First-principles data

compound & system & functional & remark & result \\
\hline
amorphous gallium zinc oxide with an atomic Ga:Zn ratio of 5:1 & O atom (bonded to 2 Ga and 1 Zn at 1.78 to 2.01 Å), quenched structure 4, no defects & LAK on r2SCAN geometries & such values missed their lab check; a learned potential made the glass & quadrupole coupling C_Q of ¹⁷O 4.11 MHz \\
pre-reactive complex for gas-phase ligand exchange between ReCl$_{5}$ and SiH(CH$_{3}$)$_{3}$ to form ReHCl$_{4}$ and SiCl(CH$_{3}$)$_{3}$ & on the triplet surface & ωB97X-V & - & total Hirshfeld charge on the first reactant's atoms -0.22 e; net spin population on the first reactant's atoms 2.00 \\
amorphous InGaZnO4 & Ga atom (bonded to 4 O; 3.51 Å from the defect) at an O vacancy with one H 4.2 Å away (charge -1; as H on metal; the missing O was bonded to 2 In, 1 Ga and 1 Zn; the metals nearest to the vacant site are In at 1.6 Å, In at 2.0 Å, Zn at 2.2 Å, Ga at 3.3 Å and Ga at 3.4 Å) & r2SCAN & such values missed their lab check; a learned potential made the glass; metals trap two of the electrons, and in HSE06 such forms are almost never as stable as charge +1 & quadrupole coupling C_Q of ⁷¹Ga -10.8 MHz; field-gradient asymmetry η 0.84 \\
N_O + H near the interface of amorphous SiO$_{2}$ on amorphous InGaZnO$_{4}$ & 6.3 angstroms inside the InGaZnO$_{4}$ (amorphous) from interface 2 & HISS & one site in one model; a metastable level in HSE06; includes a wider rearrangement of the stack; the same calculation in HSE06 missed its lab check & transition level above valence band of amorphous InGaZnO4 (+1/0) 1.95 eV \\
GeH$_{4}$ + CH$_{3}$SH → GeH$_{3}$SCH$_{3}$ + H$_{2}$ TS (protolysis, gas phase) & singlet reaction channel & ωB97X-D3(BJ) & - & magnitude of the imaginary frequency 1650 cm-1; Ge-H distance (additional bond between the two reactants) 2.08 Å; Ge-H Mayer bond order (additional bond between the two reactants) 0.12; total Hirshfeld charge on the first reactant's atoms 0.02 e \\
CHCHCCHCHCHC_ads on rhodium (100) & - & r2SCAN+rVV10//rev-vdW-DF2 & the same calculation in rev-vdW-DF2 missed its lab check & formation energy (against CH4(g) and H2(g)) 6.28 eV \\
α-quartz SiO$_{2}$(10$\bar{1}$0) surface with 7.6 vicinal Si-OH groups per nm² & etch step (*O)3SiF + HCl(g) → (*O)2SiClF + *OH (HCl breaking the Si-O back bond), 1.31 nm² supercell & transition-state theory on HSE06-D3(BJ)//r2SCAN+rVV10 with a CCSD(T) cluster correction & r2SCAN+rVV10 missed its lab check on barriers & log10 of the rate of crossing the barrier in s⁻¹ (from the gas at 1 Torr, per free site, 25 °C) -30.4; log10 of the rate of crossing the barrier in s⁻¹ (from the gas at 1 Torr, per free site, 250 °C) -16.6; log10 of the rate of crossing the barrier in s⁻¹ (from the gas at 1 Torr, per free site, 600 °C) -9.1; log10 of the rate constant of crossing the barrier in s⁻¹ (from the adsorbed state, 25 °C) -28.1; log10 of the rate constant of crossing the barrier in s⁻¹ (from the adsorbed state, 250 °C) -11.0; log10 of the rate constant of crossing the barrier in s⁻¹ (from the adsorbed state, 600 °C) -1.9 \\
monoclinic Hf$_{0.75}$Zr$_{0.25}$O$_{2}$, space group P21/c, with Si substituted on 6.25% of the cation sublattice & zero external stress, random alloy modelled by one Hf$_{23}$Zr$_{7}$Si$_{2}$O$_{64}$ SQS & r2SCAN & not checked against measurements & shortest edge of the pseudocubic cell 5.114 Å; middle edge of the pseudocubic cell 5.128 Å; longest edge of the pseudocubic cell 5.353 Å \\